DFT results

ZB AsGa, Ru_Ga, 1 in 16 by r2SCAN -> a 5.662 angstrom, ⟨dNN⟩ (dopant site, 4-fold coordination) 2.379 angstrom, relative change in volume per atom -0.318 %
Mn3Co4Si (manganese cobalt silicide) (I4/mmm) by r2SCAN -> a 3.980 angstrom, lattice constant c 11.29 angstrom
Sc3CoAl3Sn2 (P31m), In substituting for Al, 1 in 9 by r2SCAN -> a 7.007 angstrom, lattice constant c 4.073 angstrom, ⟨dNN⟩ (dopant site, 10-fold coordination) 2.907 angstrom, relative change in volume per atom 1.404 %
CaS2O6, Na substituting for Ca in a sheet, 1 in 4 by r2SCAN -> a 5.647 angstrom, thickness between the outermost atoms 2.946 angstrom, ⟨dNN⟩ (dopant site, 6-fold coordination) 2.422 angstrom, ΔA_atom/A_atom -0.279 %
Ge3SeSnTe3 (Pm), Pb_Sn, 1 in 4 by r²SCAN+rVV10 -> a 4.750 angstrom, cell length b 4.107 angstrom, lattice constant c 11.55 angstrom, ⟨dNN⟩ (dopant site, 3-fold coordination) 3.067 angstrom, relative change in volume per atom 0.222 %
Sc2InN3 (scandium indium nitride) (Pmmm), Al_In, 1 in 4 by r2SCAN -> a 3.188 angstrom, cell length b 4.521 angstrom, lattice constant c 9.537 angstrom, ⟨dNN⟩ (dopant site, 6-fold coordination) 2.140 angstrom, relative change in volume per atom -3.043 %
Ta2WMo (P4/mmm) by r2SCAN -> a 3.223 angstrom, lattice constant c 6.455 angstrom, density 15.89 g cm⁻³, mean nearest-neighbour distance 2.790 angstrom, min. internuclear distance 2.788 angstrom
A15 Mo3Si (Pm-3n), Sn substituting for Si, 1 in 8 by r2SCAN -> a 4.913 angstrom, ⟨dNN⟩ (dopant site, 12-fold coordination) 2.814 angstrom, relative change in volume per atom 1.713 %
intermetallic FeCo4 (P-6m2) by PBEsol -> a 2.447 angstrom, lattice constant c 19.97 angstrom
intermetallic Ta3W3Mo (R3m) by r2SCAN -> a 4.533 angstrom, lattice constant c 19.58 angstrom
stannite Cu2GeHgS4, Si_Hg, 1 in 4 by r2SCAN -> a 5.513 angstrom, lattice constant c 10.41 angstrom, ⟨dNN⟩ (dopant site, 4-fold coordination) 2.153 angstrom, relative change in volume per atom -0.602 %
Ca3WN3 (calcium tungsten nitride) (P63/m), P_N, 1 in 12 by r2SCAN -> a 7.612 angstrom, lattice constant c 5.126 angstrom, average nearest-neighbor distance at the doped site 2.332 angstrom, relative change in volume per atom 3.465 %
Zn2InPN4 (Pmn21) by HSE06 -> a 6.378 angstrom, cell length b 5.531 angstrom, lattice constant c 5.223 angstrom
intermetallic Ir3CuZn4 (I4/mmm), Li_Zn, 25% Li by r2SCAN -> a 4.184 angstrom, lattice constant c 11.88 angstrom, ⟨dNN⟩ (dopant site, 8-fold coordination) 2.554 angstrom, relative change in volume per atom -2.352 %
CsBrF6 (R-3m), Cl substituting for Br, 1 in 4 by r2SCAN -> a 5.721 angstrom, lattice constant c 15.41 angstrom, ⟨dNN⟩ (dopant site, 6-fold coordination) 1.799 angstrom, relative change in volume per atom -1.177 %
BiC3Ti4 (P63/mmc), N_C (site 1 of 2), 4.17% N by r2SCAN -> a 3.171 angstrom, lattice constant c 23.66 angstrom, ⟨dNN⟩ (dopant site, 6-fold coordination) 2.169 angstrom, relative change in volume per atom -0.194 %
MgLa5Sc2 (I4mm) by PBEsol -> a 6.965 angstrom, lattice constant c 9.887 angstrom
SrAl2Se4 (strontium aluminum selenide) (Cccm), Sn_Al, 1 in 16 by r2SCAN -> a 6.288 angstrom, cell length b 11.03 angstrom, lattice constant c 11.07 angstrom, ⟨dNN⟩ (dopant site, 4-fold coordination) 2.680 angstrom, relative change in volume per atom 1.119 %
SSe3TeZn5 (Cm) by r2SCAN -> a 6.987 angstrom, cell length b 4.034 angstrom, lattice constant c 16.62 angstrom
CaAg2In5 (Immm), Zn substituting for Ag, 1 in 6 by r2SCAN -> a 4.352 angstrom, cell length b 8.209 angstrom, lattice constant c 10.92 angstrom, ⟨dNN⟩ (dopant site, 9-fold coordination) 2.995 angstrom, relative change in volume per atom -0.203 %
CePd2Al3 (P6/mmm), Si substituting for Al, 16.7% Si by PBEsol -> a 5.358 angstrom, lattice constant c 4.175 angstrom, ⟨dNN⟩ (dopant site, 8-fold coordination) 2.624 angstrom, relative change in volume per atom -1.545 %
ZrTi6Sb6 (P6/mmm) by r2SCAN -> a 5.676 angstrom, lattice constant c 9.308 angstrom, density 7.091 g cm⁻³, mean nearest-neighbour distance 2.852 angstrom, min. internuclear distance 2.833 angstrom
CaAl2O4 (calcium aluminum oxide) (P21/m), H_O (site 3 of 4), 12.5% H by HSE06 -> a 5.603 angstrom, cell length b 3.741 angstrom, lattice constant c 7.258 angstrom, ⟨dNN⟩ (dopant site, 2-fold coordination) 1.953 angstrom, relative change in volume per atom 2.509 %
scheelite-type BaO4W (I41/a), Cu_W, 1 in 4 by r2SCAN -> a 5.613 angstrom, lattice constant c 12.81 angstrom, ⟨dNN⟩ (dopant site, 4-fold coordination) 1.795 angstrom, relative change in volume per atom -0.129 %